First-principles data

bare NiSi (010) substrate (Pnma axes, b < a, c), surface Ni atom (bonded to 4 Si, and to Hf of the adsorbate; 0.1 Å below the adsorbate-free surface's top heavy atom) beside intact adsorbed Hf(NMe2)4, coverage 0.44 × 10¹⁴ cm⁻² by PBEsol ΔSCF on r2SCAN+rVV10 geometries (remark: its lab check passed, but had no case like this; the thin slab distorts; the surface is metastable, as it has a lower form; partly dissociated, with a bond stretched by over 18%) → Ni 2p3/2 core-level shift with respect to the substrate line -0.64 eV